Bi$_{2}$HgRb$_{2}$Cs$_{2}$ (space group R$\bar{3}$m, rhombohedral), Te atom occupying a Bi lattice site, 1 out of 8 by HSE06 => theoretical largest gap near E$_{F}$ 0.579 eV, theoretical HOMO-LUMO gap 0.000 eV
Bi4Sb2Se3Te6 (space group P3m1), neutral Se-on-Te antisite (site 3 of 6), 60-atom cell by HSE06+D3(BJ) => theoretical largest gap near E$_{F}$ 0.569 eV, theoretical HOMO-LUMO gap 0.569 eV